At the r²SCAN + T-matrix and Boltzmann transport level, As on the O site (As_{O}) in monoclinic ZrO₂ (P2₁/c, monoclinic) (3-fold O site, q = +5, relaxed to an off-site As_i–V_O-like geometry, no phonon–carrier scattering, defect density 1e20 cm⁻³) (remark: this method missed its lab check on dopants that give free carriers; the host's anharmonic force constants fit less well than usual) shows an avg. phonon-defect scattering rate (ΔM only, f = 1.5 THz) of 0.38 ns⁻¹, an avg. phonon-defect scattering rate (ΔM only, f = 2 THz) of 2.2 ns⁻¹, an avg. phonon-defect scattering rate (ΔM only, f = 3 THz) of 46 ns⁻¹, an avg. phonon-defect scattering rate (ΔM only, f = 4 THz) of 34 ns⁻¹, an avg. phonon-defect scattering rate (ΔM only, f = 6 THz) of 40 ns⁻¹ and an avg. phonon-defect scattering rate (ΔM only, f = 8 THz) of 28 ns⁻¹.
According to HSE06, Sc on the Al site complexed with a vacant N site (Sc_{Al}–Va_{N}) in w-AlN (charge 0, spin 1/2, about Cs symmetry, nucleus: Al with 4 N at 1.87 to 1.90 Å, 5.35 Å from the atom with the most spin, mean of 2 alike) has a ²⁷Al nuclear quadrupole coupling constant (NQCC) of 2.06 MHz, a η_EFG of 0.22, a local spin population from Voronoi analysis of 0.008 electrons, a l = 0 projected spin population in the atom's PAW sphere of 0.003 electrons, a p-projected spin magnetization within the atom's PAW sphere of 0.003 electrons and a d-projected spin magnetization within the atom's PAW sphere of 0.001 electrons.
According to HSE06, Al on the Ge site complexed with Y on the Ge site (Al_{Ge}–Y_{Ge}) in quartz-type GeO₂ (ground-state configuration in each charge state) (remark: not checked against measurements) has a relaxation volume ΔV_rel of the 0 charge state of 14.8 Å^3, a rate of change of formation energy with (001) in-plane biaxial tensile strain at charge 0 of -119 meV/%, a strain derivative of the defect formation energy for uniaxial stress along [100] (tensile strain positive), charge state 0, minimum over defect orientations of -108 meV/% and a dE_f/dε for uniaxial stress ∥ [100] (ε > 0 in tension, q = 0, max. over orientations) of 20 meV/%.
According to HSE06 on r²SCAN+rVV10 geometries, wurtzite AlN with Zn on 16.7% of the cation sites and Hf on 16.7% of the cation sites ((0001) film at 0% biaxial strain, one quasi-random Al32Zn8Hf8N48 cell, lowest unconstrained path found for polarization reversal in 48 formula units) has a computed electronic band gap (at the transition state) of 3.03 eV.
At the r²SCAN+rVV10 level, the reaction SiH2Cl2 → SiH2Cl* + Cl* (dissociative adsorption) on bare α-Al2O3(0001) (periodic cell with a 1.37 nm² cross section) shows a surface-normal dipole change per cell (outward positive), from the surface before the step to the adsorbed products of -0.33 e Å.
At the r²SCAN level, Au on the Ti site (Au_{Ti}) in rutile (TiO₂) (total magnetization 1 μB (charge 0) and 0 μB (charge -1), defect in a metastable atomic configuration at charges 0 and -1) (remark: one charge is never the lowest (negative U); depends on the cell's size; a lower state was found; this method missed its lab check) shows an E(-/0) - E_VBM of 0.94 eV and an E_CBM - E(-/0) of 1.27 eV.
According to r²SCAN, an O atom (bonded to 2 In and 1 Zn; 3.77 Å from the defect) at an O vacancy holding two H (charge +2; as one H on metal and a hydroxyl; the missing O was bonded to 2 In and 1 Ga; nearest metals Ga at 1.8 Å, In at 2.0 Å, In at 2.3 Å, In at 3.2 Å and In at 3.5 Å) in a-InGaZnO (In:Ga:Zn = 10:1:1) (remark: such values missed their lab check; a learned potential made the glass) has a ¹⁷O quadrupolar coupling constant C_Q of 4.02 MHz and a quadrupolar asymmetry of 0.14.
According to HSE06-D3(BJ)//r²SCAN+rVV10, the reaction O-ZrCl3* + H2O → O-ZrCl2(OH)* + HCl (co-reactant's ligand exchange; following O-H* + ZrCl4 → O-ZrCl3* + HCl; the grafted Zr is bonded to one O and one OH of the surface) on OH-functionalized amorphous HfO₂ (6.7 groups/nm²) (periodic cell with a 1.19 nm² cross section) (remark: one patch of a glass that a learned potential made) has a computed thin-slab band gap including surface states before the reaction of 5.03 eV, a highest occupied level of the slab relative to the vacuum level before the reaction of -7.66 eV, an energy of the slab's lowest unoccupied state relative to the vacuum level before reaction of -2.63 eV, a computed thin-slab band gap with surface states for the product surface after any gaseous product has desorbed of 5.35 eV, an energy of the slab's highest occupied state with respect to vacuum after reaction and desorption of any gaseous byproduct of -6.83 eV and a lowest unoccupied eigenvalue of the final-state slab (E_vac = 0, any gas-phase product removed) of -1.49 eV.